{"compound": "Na2GeBr2Cl2", "space_group": "Cmmm, orthorhombic", "system": "uniaxially strained by +1% along [010]", "method": "GGA-PBEsol", "total energy per atom referenced to zero strain [meV atom⁻¹]": 0.253, "uniaxial stress (+ tensile, − compressive) [GPa]": 0.301}